DFT results

Q: What does r²SCAN+rVV10 give for the reaction PH2C(CH3)3(g) → PHC(CH3)3* + H* (dissociative adsorption) at the two atoms of one dimer (bare As and bare As) on clean GaAs(001)-β2(2×4) (the dimer is a top one, 2.55 nm² cell) (remark: this method missed its lab check on barriers)?
A: The energy of the transition state above the separated reactants is 0.41 eV and the Ea,rev (from an intermediate) is 0.86 eV.

Q: What does r²SCAN+rVV10 give for the reaction Si-O + HBr → Si-Br + H-O of one molecule with one Si-O bond in 7 at.% F-doped silica glass (SiOF) modeled as Si₃₆F₈O₆₈ (at one 1.62 Å bond picked for a low transition state, with the attacked Si bonded to 1 F and 3 O, and the leaving O to 2 Si at an angle of 122° to the bond) (remark: barely checked against measurements; the glass is a bond-switching model; probably about 0.2 eV too low, to judge by coupled cluster on molecules; the attacked bond doesn't fully break)?
A: The relative TS energy ΔETS (w.r.t. the gas-phase reactant and guest-free glass) is 0.95 eV and the reaction barrier measured from the molecule's most stable state beside the bond is 0.92 eV.

Task: estimate the r²SCAN on r²SCAN+rVV10 geometries result for the reaction Si-H + NH3 → Si-NH2 + H2 of one molecule with one Si-H bond in silicon-rich a-SiN:H ([H] = 13 at.%, cell composition Si₅₂N₅₆H₁₆) (mean over 3 typical bonds) (remark: barely checked against measurements; the glass is a bond-switching model; probably about 0.2 eV too low, to judge by coupled cluster on molecules; at some sites a higher saddle may lie on the way).
Answer: relative TS energy ΔETS (w.r.t. the gas-phase reactant and guest-free glass) 1.72 eV

Task: estimate the r²SCAN on r²SCAN+rVV10 geometries result for the reaction W-O + NH3 → W-NH2 + H-O of one molecule with one W-O bond in amorphous WO3 (at one 1.7 Å bond picked as typical, with the attacked W bonded to 5 O, and the leaving O to 1 W) (remark: barely checked against measurements; a learned potential made the glass; its cells are open ones, with large voids; probably about 0.2 eV too low, to judge by coupled cluster on molecules; the search is unsure in glasses with a metal; the attacked bond doesn't fully break).
Answer: relative TS energy ΔETS (w.r.t. the gas-phase reactant and guest-free glass) 0.82 eV and reaction barrier measured from the molecule's most stable state beside the bond 1.92 eV